formula	system	method	remark	result
β-Si3N4(0001) with 6.0 NH2 and 6.0 NH per nm²	surface N atom (bonded to 2 H and Si, and to Al of the adsorbate; donating an H bond to N; level with the adsorbate-free surface's top heavy atom; one of 2 alike) beside the adsorbed product of the step N-AlMeCl* + NH3 → N-AlCl(NH2)* + CH4 (earlier: AlMe2Cl monomer binds at N-H and loses Me as CH4), coverage 0.67 per nm²	r2SCAN+rVV10	the product may have lower forms	length of the N–H bond 1.02 Å; length of the N–Si bond 1.79 Å; length of the N-Al bond to the adsorbed species 2.21 Å; H-bond distance between its own H and the accepting N atom 2.16 Å
bare AlN(10-10) surface	surface N atom (bonded to H and 3 Al; level with the adsorbate-free surface's top heavy atom) beside reacted HF (split into F (on Al) and H (on N)), coverage 1.08 per nm²	r2SCAN+rVV10	other products may be lower	length of the N–H bond 1.02 Å; min. N-Al bond distance 1.88 Å; length of the longest nitrogen–aluminum bond 1.91 Å
SiO2(101) (α-cristobalite, single SiOH: 4.9 nm⁻²)	N atom (in C6H19AlN3; bonded to H, 2 C and Al; donating an H bond to O) of reacted Al(NMe2)3 (turned into C6H19AlN3 (with H from the slab, on O)), coverage 0.61 per nm²	r2SCAN+rVV10	other products may be lower	length of the N–H bond 1.02 Å; length of the N–C bond 1.48 Å; length of the N–Al bond 1.99 Å; H-bond distance between its own H and the accepting O atom 2.06 Å; z − z(top heavy atom of the adsorbate-free surface) 2.1 Å